{"formula": "TiSnPtS6", "sg": "R3", "case": "+2.4% biaxial (0001) strain at constant perpendicular cell length", "xc": "rVV10", "remark": "doubtful: the cells may differ in a second way, such as a distortion that only some of them made, so their differences needn't come from the stated change", "minimum optical phonon frequency ω_min at the Γ point (imaginary modes negative) [cm^-1]": 69.58}